formula; case; functional; remark; result
gaseous Ga(OSiH3); name: (siloxo)gallium; G0W0@ωB97X-D3(BJ)//ωB97X-D3(BJ); not checked against measurements; "negative of the energy of occupied level 2 relative to vacuum, counted from the highest, degenerate levels grouped 11.1 eV; negative of the energy of occupied level 3 relative to vacuum, counted from the highest, degenerate levels grouped 13.2 eV; negative of the energy of occupied level 4 relative to vacuum, counted from the highest, degenerate levels grouped 15.0 eV; negative of the energy of occupied level 5 relative to vacuum, counted from the highest, degenerate levels grouped 18.0 eV; negative of the energy of occupied level 6 relative to vacuum, counted from the highest, degenerate levels grouped 26.4 eV; negative of the energy of occupied level 7 relative to vacuum, counted from the highest, degenerate levels grouped 29.6 eV"
gaseous GaMe2(SH); name: dimethyl(sulfanyl)gallium; G0W0@ωB97X-D3(BJ)//ωB97X-D3(BJ); not checked against measurements; "negative of the energy of occupied level 2 relative to vacuum, counted from the highest, degenerate levels grouped 10.2 eV; negative of the energy of occupied level 3 relative to vacuum, counted from the highest, degenerate levels grouped 10.4 eV; negative of the energy of occupied level 4 relative to vacuum, counted from the highest, degenerate levels grouped 13.2 eV; negative of the energy of occupied level 5 relative to vacuum, counted from the highest, degenerate levels grouped 14.2 eV; negative of the energy of occupied level 6 relative to vacuum, counted from the highest, degenerate levels grouped 14.6 eV; negative of the energy of occupied level 7 relative to vacuum, counted from the highest, degenerate levels grouped 22.0 eV"
gaseous SnCl(NH2)3; name: triamidochlorotin; G0W0@ωB97X-D3(BJ)//ωB97X-D3(BJ); not checked against measurements; "negative of the energy of occupied level 2 relative to vacuum, counted from the highest, degenerate levels grouped 11.7 eV; negative of the energy of occupied level 3 relative to vacuum, counted from the highest, degenerate levels grouped 13.2 eV; negative of the energy of occupied level 4 relative to vacuum, counted from the highest, degenerate levels grouped 13.5 eV; negative of the energy of occupied level 5 relative to vacuum, counted from the highest, degenerate levels grouped 16.6 eV; negative of the energy of occupied level 6 relative to vacuum, counted from the highest, degenerate levels grouped 17.1 eV; negative of the energy of occupied level 7 relative to vacuum, counted from the highest, degenerate levels grouped 24.4 eV"
gaseous AlCl2(iPr-amd); name: dichloro(N,N'-diisopropylacetamidinato)aluminium; G0W0@ωB97X-D3(BJ)//ωB97X-D3(BJ); not checked against measurements; "negative of the energy of occupied level 2 relative to vacuum, counted from the highest, degenerate levels grouped 10.8 eV; negative of the energy of occupied level 3 relative to vacuum, counted from the highest, degenerate levels grouped 11.1 eV; negative of the energy of occupied level 4 relative to vacuum, counted from the highest, degenerate levels grouped 11.2 eV; negative of the energy of occupied level 5 relative to vacuum, counted from the highest, degenerate levels grouped 11.9 eV; negative of the energy of occupied level 6 relative to vacuum, counted from the highest, degenerate levels grouped 12.1 eV; negative of the energy of occupied level 7 relative to vacuum, counted from the highest, degenerate levels grouped 12.5 eV"
gaseous InBr; name: indium monobromide; G0W0@ωB97X-D3(BJ)//ωB97X-D3(BJ); not checked against measurements; "negative of the energy of occupied level 2 relative to vacuum, counted from the highest, degenerate levels grouped 10.1 eV; negative of the energy of occupied level 3 relative to vacuum, counted from the highest, degenerate levels grouped 12.9 eV; negative of the energy of occupied level 4 relative to vacuum, counted from the highest, degenerate levels grouped 22.9 eV; negative of the energy of occupied level 5 relative to vacuum, counted from the highest, degenerate levels grouped 24.7 eV; negative of the energy of occupied level 6 relative to vacuum, counted from the highest, degenerate levels grouped 25.1 eV"